Simulation summary

crystal & case & functional & remark & result \\
\hline
S in place of one Mo atom 2.4 Å below the Si-terminated hexagonal MoSi2(10-11) surface & S relaxes off the site & rev-vdW-DF2 & metastable, as a structure with a displaced host atom lies over 1 eV lower & S z-coordinate relative to the top atoms of the clean slab (positive towards vacuum) -2.57 angstrom; off-centre displacement of the sulfur atom 0.84 angstrom; S–Si nearest-neighbour distance 2.18 angstrom; S–Mo nearest-neighbour distance 2.46 angstrom; partial charge on S from Bader analysis -1.24 e; maximum host-atom displacement Δr$_{max}$ 0.33 angstrom \\
S in a subsurface interstitial site of stepped Mo(321) & most stable subsurface site at depths of 2.15 to 4.3 Å, 1.8 S per nm² & rev-vdW-DF2 & metastable, as a structure with a displaced host atom lies over 1 eV lower & S z-coordinate relative to the top atoms of the clean slab (positive towards vacuum) -5.10 angstrom; S–Mo nearest-neighbour distance 2.16 angstrom; partial charge on S from Bader analysis -1.09 e \\
atomic S on the stepped Ir(211) surface & 1.4 S atoms per nm², energetically preferred site & rev-vdW-DF2 & - & S z-coordinate relative to the top atoms of the clean slab (positive towards vacuum) 1.44 angstrom; S–Ir nearest-neighbour distance 2.29 angstrom; partial charge on S from Bader analysis -0.21 e \\
S adsorbed on Si-terminated ZrSi$_{2}$(021) & c shortest, b longest, 1.6 S atoms per nm², ground-state site & rev-vdW-DF2 & - & S z-coordinate relative to the top atoms of the clean slab (positive towards vacuum) 0.88 angstrom; S–Si nearest-neighbour distance 2.15 angstrom; S–Zr nearest-neighbour distance 2.64 angstrom; partial charge on S from Bader analysis -1.11 e \\
S in place of one Ti atom 2.2 Å below the Ti(0001) surface & - & rev-vdW-DF2 & magnetic, but relaxed without spin; a whole plane shifted sideways, so it may depend on the slab's size & S z-coordinate relative to the top atoms of the clean slab (positive towards vacuum) -2.54 angstrom; off-centre displacement of the sulfur atom 0.58 angstrom; S–Ti nearest-neighbour distance 2.48 angstrom; partial charge on S from Bader analysis -1.66 e; maximum host-atom displacement Δr$_{max}$ 0.88 angstrom \\